Al2Ga4SSe5, nanosheet by SCAN (remark: doubtful: it includes the strain energy of another functional's geometry) → mixing energy relative to isostructural Al6Se5S and Ga6Se5S sheets -14.38 meV per atom